Compound & Symmetry & Case & Functional & Remark & Result \\
\hline
bixbyite yttrium sesquioxide & - & Ni_{Y}, Y site surrounded by 6 O atoms averaging 2.28 Å away, m_tot(q = 0) = 1 μB, m_tot(q = -1) = 2 μB & DD-r2SCAN & - & charge-state transition level (-/0) referenced to the VBM 1.68 eV; charge-state transition level (-/0) under the CBM 5.14 eV \\
InAl₃P₄ (indium aluminum phosphide) & P4̄3m & Agᵢ, ordered alloy & r2SCAN with HSE06 band edges + a hydrogenic model with r2SCAN's band mass & a lower state may be missing; less sure for a partly filled d or f shell; the host's gap may be too narrow & charge-state transition level (0/+) referenced to the VBM 2.32 eV; charge-state transition level (0/+) under the CBM 0.08 eV \\
MgZnO₂ (magnesium zinc oxide) & Pmc2₁ & P_{O}, chemically ordered alloy, host site 2a with 2 Mg/2 Zn coordination, d_avg = 1.98 Å & G₀W₀@r2SCAN + r2SCAN relaxation energies & the host's gap may be too narrow; not converged with the cell's size; not checked against measurements & charge-state transition level (-/0) referenced to the VBM 3.31 eV \\
an extra Ni atom in amorphous SiOₓ with x = 1.5 & - & mean over cells' lowest sites & r2SCAN & not checked against measurements; the glass is a bond-switching model; inside a band & charge-state transition level (+/2+) referenced to the VBM -0.51 eV \\
zinc-blende InP & F-43m & C on P's site next to P on In's site, in its lowest form at each charge & HSE06 & - & charge-state transition level (-/0) referenced to the VBM 1.32 eV; pressure derivative of the (0/-1) level position above the valence-band maximum 57 meV/GPa; pressure coefficient of the depth of the (0/-1) charge transition level below the conduction band edge 31 meV/GPa \\
rock-salt lead monoselenide & Fm3̄m & Ag_{Pb} & DD-RSH-CAM + a hydrogenic model with r2SCAN's band mass & spin-orbit coupling matters here, and is left out; less sure for a partly filled d or f shell; this method missed its lab check & charge-state transition level (-/0) referenced to the VBM 0.00 eV; charge-state transition level (-/0) under the CBM 0.54 eV \\
F_S in free-standing monolayer 2H-MoS₂ under 2% biaxial compressive strain & - & - & dielectric-dependent range-separated hybrid r2SCAN & such values missed their lab check & charge-state transition level (0/+) referenced to the VBM 1.53 eV; charge-state transition level (0/+) under the CBM 1.49 eV; charge-state transition energy E(+1/0) on the absolute vacuum scale -5.05 eV; charge-state transition level (-/0) referenced to the VBM 2.57 eV; charge-state transition level (-/0) under the CBM 0.44 eV; charge-state transition energy E(0/-1) on the absolute vacuum scale -4.00 eV \\
zinc-blende GaAs & F-43m & Au on Ga's site, net spin 1 μB at charge -1 and 0 μB at charge -2 & DD-r2SCAN & - & charge-state transition level (2-/-) referenced to the VBM 0.77 eV; charge-state transition level (2-/-) under the CBM 0.58 eV \\
monoclinic As2Se3 & P21/c & Cd on As's site, on the 4e site with 3 Se neighbours at a mean 2.42 Å & HSE06 & a charge may not be stable; not checked against measurements & charge-state transition level (+/3+) referenced to the VBM 0.16 eV; charge-state transition level (+/3+) under the CBM 1.88 eV \\
cubic zinc monosulfide & - & Pb_{Zn}, minimum-energy configuration at every charge state & HSE06 & not checked against measurements & charge-state transition level (0/+) referenced to the VBM 1.12 eV; pressure derivative of the (+1/0) level position above the valence-band maximum 13 meV/GPa; pressure coefficient of the depth of the (+1/0) charge transition level below the conduction band edge 50 meV/GPa \\
fluorine ad-atom on a single freestanding sheet of 2H-phase WTe₂ & - & - & r2SCAN+rVV10 + SOC & a carrier spreads over the cell; one charge is never the lowest in HSE06 (negative U); such values missed their lab check & charge-state transition level (0/+) referenced to the VBM -0.09 eV; charge-state transition level (0/+) under the CBM 0.94 eV; charge-state transition energy E(+1/0) on the absolute vacuum scale -4.68 eV; charge-state transition level (-/0) referenced to the VBM 0.21 eV; charge-state transition level (-/0) under the CBM 0.65 eV; charge-state transition energy E(0/-1) on the absolute vacuum scale -4.38 eV \\
m-zirconium(IV) oxide & - & C_{O}, 3-fold Zr-coordinated O site, mean distance 2.09 Å, total magnetic moment 2 μB for q = +2 and 1 μB for q = +1, metastable configuration for q = +1 & DD-r2SCAN & one charge is never the lowest (negative U); the spin is unsure & charge-state transition level (+/2+) referenced to the VBM 3.44 eV; charge-state transition level (+/2+) under the CBM 2.57 eV \\
tetragonal germanium(IV) oxide & - & Ag_{Ge}, spin-polarized, total moment 0 μB at charge state +1 and 1 μB at charge state 0, not the lowest-energy structure but a metastable one at charge state +1 & DD-r2SCAN & - & charge-state transition level (0/+) referenced to the VBM 1.19 eV; charge-state transition level (0/+) under the CBM 3.81 eV \\
zinc monoxide (ZnO) & - & V_{O}–Ga_{Zn} center, spin-polarized, total moment 0 μB at charge state +3 and 1 μB at charge state +2, not the lowest-energy structure but a metastable one at charge state +3 & r2SCAN & one charge is never the lowest (negative U); the pair isn't bound at some charges; this method missed its lab check & charge-state transition level (2+/3+) referenced to the VBM 0.22 eV; charge-state transition level (2+/3+) under the CBM 1.04 eV \\
gallium mononitride (GaN) & - & Nᵢ–In_{Ga} center, total magnetization (μB): 1 for q = +2, 2 for q = +1 & HISS & the pair isn't bound at some charges; this method missed its lab check & charge-state transition level (+/2+) referenced to the VBM 0.63 eV; charge-state transition level (+/2+) under the CBM 3.43 eV \\
added Co atom in a-ZrSiO₄ & - & average of the lowest-energy sites of the cells & r2SCAN & not checked against measurements; a learned potential made the glass; charge or spin leaves the guest in some cells & charge-state transition level (0/+) referenced to the VBM 3.50 eV; charge-state transition level (-/0) referenced to the VBM 3.99 eV \\
Mg3CdTe4 & P-43m & interstitial Cr, an ordered alloy & r2SCAN+rVV10 with HSE06 band edges & a lower state may be missing; spin-orbit coupling matters here, and is left out; less sure for a partly filled d or f shell; the host's gap may be too narrow & charge-state transition level (+/2+) referenced to the VBM 0.40 eV; charge-state transition level (+/2+) under the CBM 2.35 eV; charge-state transition level (0/+) referenced to the VBM 2.71 eV; charge-state transition level (0/+) under the CBM 0.04 eV \\
YAl₃N₄ (yttrium aluminum nitride) & Cm & Au_{Y}, ordered alloy & G₀W₀@r2SCAN + r2SCAN relaxation energies & spin-orbit coupling matters here, and is left out; less sure for a partly filled d or f shell; the carriers may be the host's own; a charge may not be stable; the host's gap may be too narrow; not converged with the cell's size; not checked against measurements & charge-state transition level (+/2+) referenced to the VBM 1.01 eV \\
InGaZnO4 & P2/m & N on O's site next to Si on Ga's site, with its cations ordered, on the O site with 2 Ga + 2 Zn neighbours at a mean 2.03 Å, net spin 0 μB at charge +2 and 1 μB at charge +1, in a metastable form at charge +2 & HISS & this method missed its lab check & charge-state transition level (+/2+) referenced to the VBM 0.44 eV; charge-state transition level (+/2+) under the CBM 3.60 eV \\
wurtzite BeO & P63mc & Re on Be's site & DD-RSH-CAM & spin-orbit coupling matters here, and is left out; less sure for a partly filled d or f shell; the host's gap may be too wide & charge-state transition level (-/0) referenced to the VBM 7.95 eV; charge-state transition level (-/0) under the CBM 3.71 eV; charge-state transition level (4-/3-) referenced to the VBM 9.96 eV; charge-state transition level (4-/3-) under the CBM 1.70 eV; charge-state transition level (5-/4-) referenced to the VBM 10.27 eV; charge-state transition level (5-/4-) under the CBM 1.40 eV \\
o-hafnium(IV) oxide & Pca2₁ & N_{O}, O site surrounded by 3 Hf atoms averaging 2.10 Å away, m_tot(q = +4) = 1 μB, m_tot(q = +3) = 0 μB & DD-r2SCAN & it has rearranged away from the named sites; one charge is never the lowest (negative U) & charge-state transition level (3+/4+) referenced to the VBM 1.31 eV; charge-state transition level (3+/4+) under the CBM 5.56 eV \\
cubic Sc2O3 & Ia-3 & Mg on Sc's site, on the Sc site with 6 O neighbours at a mean 2.12 Å, net spin 1 μB at charge 0 and 0 μB at charge -1, in a metastable form at charge 0 & DD-r2SCAN & the same atoms are lower as another defect; the host itself traps this carrier about as well & charge-state transition level (-/0) referenced to the VBM 1.16 eV; charge-state transition level (-/0) under the CBM 5.55 eV \\
silicon carbodiimide nitride (Si₂CN₄) & Aea2 & Cr_{Si} & DD-RSH-CAM & less sure for a partly filled d or f shell; the carriers may be the host's own; a charge may not be stable; this method missed its lab check & charge-state transition level (2-/-) referenced to the VBM 4.93 eV; charge-state transition level (2-/-) under the CBM 2.53 eV \\
elemental silicon (Si) & - & Te_{Si}–C_{Si} center, minimum-energy configuration at every charge state & r2SCAN & - & charge-state transition level (0/+) referenced to the VBM 0.27 eV; pressure derivative of the (+1/0) level position above the valence-band maximum -11 meV/GPa; pressure coefficient of the depth of the (+1/0) charge transition level below the conduction band edge -7 meV/GPa \\
diamond (carbon) & - & Hᵢ–V_{C} center, total magnetization (μB): 1 for q = 0, 2 for q = -1 & HSE06 & may be a broken-symmetry spin state & charge-state transition level (-/0) referenced to the VBM 2.36 eV; charge-state transition level (-/0) under the CBM 2.93 eV \\
interstitial Ir in organosilicate glass (SiCOH) where methyl groups number one-third of the Si atoms & - & average of the lowest-energy sites of the cells & r2SCAN & not checked against measurements; the glass is a bond-switching model; inside a band & charge-state transition level (+/2+) referenced to the VBM -0.29 eV \\
rhombohedral lanthanum aluminium oxide & - & Sb_{Al}, minimum-energy configuration at every charge state & r2SCAN & not checked against measurements & charge-state transition level (0/2+) referenced to the VBM 3.65 eV \\
hafnium(IV) silicate (HfSiO₄) & I4₁/amd & P_{Si}–P_{Si} center, minimum-energy configuration at every charge state & DD-r2SCAN & the pair may not be bound; not checked against measurements & charge-state transition level (2-/0) referenced to the VBM 6.95 eV; pressure derivative of the (0/-2) level position above the valence-band maximum 18 meV/GPa; pressure coefficient of the depth of the (0/-2) charge transition level below the conduction band edge 6 meV/GPa \\
Zn₄SeS₃ & P4̄3m & W_{Zn}, ordered alloy & r2SCAN with HSE06 band edges & spin-orbit coupling matters here, and is left out; less sure for a partly filled d or f shell; the host's gap may be too narrow & charge-state transition level (+/2+) referenced to the VBM 1.55 eV; charge-state transition level (+/2+) under the CBM 1.49 eV; charge-state transition level (0/+) referenced to the VBM 2.21 eV; charge-state transition level (0/+) under the CBM 0.82 eV; charge-state transition level (-/0) referenced to the VBM 2.71 eV; charge-state transition level (-/0) under the CBM 0.33 eV \\
rhombohedral YOF & R-3m & Au on Y's site & r2SCAN with HSE06 band edges & spin-orbit coupling matters here, and is left out; less sure for a partly filled d or f shell; the host's gap may be too narrow & charge-state transition level (-/0) referenced to the VBM 2.84 eV; charge-state transition level (-/0) under the CBM 3.80 eV; charge-state transition level (2-/-) referenced to the VBM 3.15 eV; charge-state transition level (2-/-) under the CBM 3.49 eV \\
magnesium monoxide (MgO) & - & Ag_{Mg}, total magnetization (μB): 1 for q = +2, 2 for q = +1 & r2SCAN & one charge would lose its carrier to a band; this method missed its lab check & charge-state transition level (+/2+) referenced to the VBM -0.15 eV; charge-state transition level (+/2+) under the CBM 5.85 eV \\
aluminium nitride (AlN) & - & V_{N}–Ga_{Al} center, spin-polarized, total moment 1 μB at charge state 0 and 0 μB at charge state -1, not the lowest-energy structure but a metastable one at charge state 0 & r2SCAN & this method missed its lab check & charge-state transition level (-/0) referenced to the VBM 3.94 eV; charge-state transition level (-/0) under the CBM 0.97 eV \\